Calculated properties

[LAK on r2SCAN geometries] amorphous InGaZnO4 of low density (5.53 g/cm³), Zn atom (bonded to 3 O; 3.13 Å from the defect) at an O vacancy (charge +2; the missing O was bonded to 1 Ga and 3 Zn; nearest metals Ga at 2.3 Å, Zn at 2.6 Å, Zn at 3.1 Å, Zn at 3.5 Å and Ga at 3.6 Å) (remark: such values missed their lab check; a learned potential made the glass): zinc-67 quadrupolar coupling C_Q = 49.4 MHz
[ωB97M-V//r2SCAN+rVV10] a-SiO2 with a surface OH coverage of 4.1 per nm², reaction Ru(C6H6)(chd) → Ru(C6H6)* + chd (with further changes of bonds; Ru(C6H6)(chd) = (benzene)(1,3-cyclohexadiene)ruthenium), 1.45 nm² supercell (remark: not checked against measurements; one patch of a glass that a learned potential made; other bonds change too; the slab has a lower form): overall reaction energy, separated reactants to separated products = 1.24 eV